Calculated properties

Crystal	Symmetry	Case	Method	Remark	Vacuum work function [eV]
HfZrBi	I4mm	(100) facet, 11.2 Å film	r2SCAN+SOC	-	3.70
Zr3Zn2O	P4_132	(001) facet, 3.6 Å film	optPBE-vdW	-	3.61
TaPd8	I4/mmm	(100) surface, 16.5 Å film	HSE	-	4.66
BiSbSeTe2	-	Te-site Br (Br(Te)) (next to 3 Bi) in a sheet, 25% Br	r2SCAN+rVV10	doubtful	4.08
AgIn4	I4/m	(100) surface, 10.3 Å film	HSE	-	4.04
Ti3C2O	C2/m	(010) facet, 4.5 Å film	r2SCAN+D3(BJ)-ATM	-	3.32
Ba2Pt6GeAs	R-3m	(11-20) facet, 13.4 Å film	r²SCAN	-	4.22
Fe2IrAl3	P4/mmm	(110) facet, 8.2 Å film	HSE03	doubtful	4.64